First-principles data

Within r2SCAN+rVV10, tetragonal Pb2BrClF2 in P4/nmm is found to have a density of 7.49 g/cm³, an energy above the lowest-energy combination of other phases of 1 meV/atom and a cohesive energy per atom of 3.78 eV/atom.

Within DFT-r2SCAN, the hexagonal SrRh6As4(11-21) surface in P-6m2 is found to have an E_surf of 1.27 J/m2.

Within DFT-r2SCAN, monoclinic Al10Si2O19 in Pm is found to have a formation energy from the elements of -3.18 eV/atom.

Within r2SCAN+rVV10, CsCl-type LaMg is found to have a formation energy from the elements of -0.12 eV/atom. When LaMg (Pm-3m) is measured, the formation enthalpy is -17.991 kJ/mol, or -0.093232 eV/atom (298 K).

The (10-12) surface of MnCoGa in P-3m1 was studied in DFT-r2SCAN, where its electron work function equals 4.29 eV.

the monoclinic Y5HfN6(10-1) surface in C2/m was studied in r2SCAN+rVV10, where its E_surf equals 1.44 J/m2.

Within r2SCAN+D4, the orthorhombic GeNb3Te6(010) surface in Pnma is found to have an electron work function of 4.97 eV.

Within DFT-r2SCAN, the orthorhombic Co5Al3(221) surface in Cmmm is found to have an electron work function of 4.87 eV.

trigonal Mn6Co5Ge in P3m1 was studied in DFT-r2SCAN, where its compression modulus equals 160 GPa.

Within r2SCAN, initial state alone, hexagonal Zr2InN in P63/mmc (element: N) is found to have a mean N 1s core-electron binding energy (CEBE) neglecting final-state effects of 397.57 eV and a range of initial-state N 1s binding energies across sites of 0.00 eV.

Within DFT-r2SCAN, the tetragonal MnGaSn(001) surface in I4/mmm (remark: on (001), next to Ga and Sn) is found to have a r2SCAN activation energy for H2 dissociation from the gas phase of 0.874 eV, a r2SCAN energy of H2 fragments coadsorbed on neighboring sites of 0.18 eV and a TS energy for H2 bond scission calculated with the r2SCAN meta-GGA of 0.87 eV.

hexagonal Li18Ta18CO36 in P-6m2 (ISPIN = 1) was studied in DFT-r2SCAN, where its formation energy from the elements equals -2.42 eV/atom.